First-principles data

r2SCAN run on Fe3Ni12Zn [P4/mmm], (114) surface finished: surface energy σ = 2.2 J m⁻²
r2SCAN+rVV10 run on In2 P2 Sr1 (20-21) surface [P63/mmc] (remark: may be polar) finished: surface energy σ = 0.9 J m⁻²